First-principles data

When a C2/c Ta2O5(111)/R-3m BaSiF6(10-10) heterostructure is calculated with r2SCAN+rVV10 with HSE06 band edges, the valence band offset (film relative to the substrate) is 2.85 eV and the conduction band offset (film relative to the substrate) is -2.78 eV. We ran r2SCAN+rVV10 with HSE06 band edges on Fm-3m CaF2(111) on R-3m KPrTe2(0001) (remark: 4f levels left out) and found that its valence band offset (film relative to the substrate) is -6.90 eV and its conduction band offset (film relative to the substrate) is 0.988 eV. We ran r2SCAN+rVV10 with HSE06 band edges on P63/mmc WS2(0001) on P21/c La2Si2O7(011) and found that its valence band offset (film relative to the substrate) is 0.348 eV and its conduction band offset (film relative to the substrate) is -5.10 eV. When R-3m MgAl2Se4(0001) on Fm-3m UN2(111) is calculated with r2SCAN+rVV10 with HSE06 band edges, the valence band offset (film relative to the substrate) is -0.205 eV and the conduction band offset (film relative to the substrate) is 0.409 eV. When a R-3m GeSb2Te4(0001)/F-43m ZnS(110) heterostructure is calculated with r2SCAN+rVV10 with HSE06 band edges, the valence band offset (film relative to the substrate) is 1.71 eV and the conduction band offset (film relative to the substrate) is -1.46 eV. We ran r2SCAN+rVV10 with HSE06 band edges on a P4/nmm CaHCl(001)/Cmcm Ta3N5(110) heterostructure and found that its valence band offset (film relative to the substrate) is -1.28 eV and its conduction band offset (film relative to the substrate) is 1.41 eV. When an Immm CsS(011)/F-43m GaAs(110) heterostructure is calculated with r2SCAN+rVV10 with HSE06 band edges, the valence band offset (film relative to the substrate) is -0.271 eV and the conduction band offset (film relative to the substrate) is 1.13 eV. We ran r2SCAN+rVV10 with HSE06 band edges on C2/m In2Si2O7(110) on I-4 InPS4(100) and found that its valence band offset (film relative to the substrate) is -1.26 eV and its conduction band offset (film relative to the substrate) is 0.0551 eV. When Ibam Ba2ZnAs2(010) on F-43m ZnSe(110) is calculated with r2SCAN+rVV10 with HSE06 band edges, the valence band offset (film relative to the substrate) is 0.744 eV and the conduction band offset (film relative to the substrate) is -0.482 eV. We ran r2SCAN+rVV10 with HSE06 band edges on P-3m1 BaMg2P2(0001) on F-43m ZnTe(110), fit 4 and found that its valence band offset (film relative to the substrate) is 0.220 eV and its conduction band offset (film relative to the substrate) is -0.0578 eV. When F-43m AlSb(100) on F-43m ScNiSb(100), fit 3 is calculated with r2SCAN+rVV10 with HSE06 band edges, the valence band offset (film relative to the substrate) is -0.359 eV and the conduction band offset (film relative to the substrate) is 0.835 eV. We ran r2SCAN+rVV10 with HSE06 band edges on a F-43m SiC(110)/Pnma GeS(001) heterostructure, lattice match 2 and found that its valence band offset (film relative to the substrate) is -0.299 eV and its conduction band offset (film relative to the substrate) is 0.236 eV.